Calculated properties

When Nb6PdPt in #200 is calculated with HSE (remark: doubtful: it includes the strain energy of another functional's geometry), the energy of mixing from Nb3Pt and Nb3Pd in the Pm-3n structure is -2.503 meV/atom.